Calculations on a substitutional Se dopant next to a substitutional Se dopant (SeSi–SeSi) in silicon-I (charge +1, spin 1/2, about D3d symmetry, nucleus: Se with 3 Si at 2.40 Å, part of the defect, 2.4 Å from the atom with the most spin, mean of 2 alike) with r2SCAN on HSE06 geometries (remark: probably depends on the cell's size; sensitive to the k-mesh; the isotropic part lacks core polarization; in a test radical the isotropic part was over 25% off the all-electron value) yield an isotropic ⁷⁷Se hyperfine coupling a of 579 MHz and an axial ⁷⁷Se hyperfine coupling b (A∥ = a + 2b) of 6.12 MHz. With PBEsol on HSE06 geometries, we obtain for a Se atom occupying an O lattice site (SeO) in monoclinic zirconia (P2₁/c, No. 14) (charge +3, spin 1/2, on the O site with 3 Zr at a mean 2.09 Å, about C1 symmetry, nucleus: Se with 2 O at 1.90 to 2.04 Å and 4 Zr at 2.58 to 3.03 Å, part of the defect and with the most spin) (remark: this charge is never the stable one; the isotropic part lacks core polarization; in a test radical the isotropic part was over 25% off the all-electron value) an isotropic ⁷⁷Se hyperfine coupling a of 737 MHz and an axial ⁷⁷Se hyperfine coupling b (A∥ = a + 2b) of 240 MHz. With PBEsol on HSE06 geometries, we obtain for a Se atom occupying a N lattice site (SeN) in β-silicon nitride (charge +2, spin 1/2, on the N site with 3 Si at a mean 1.73 Å, about C3h symmetry, nucleus: Se with 3 Si at 2.25 Å, part of the defect and with the most spin) (remark: the isotropic part lacks core polarization; in a test radical the isotropic part was over 25% off the all-electron value) an isotropic ⁷⁷Se hyperfine coupling a of 75.9 MHz and an axial ⁷⁷Se hyperfine coupling b (A∥ = a + 2b) of 281 MHz.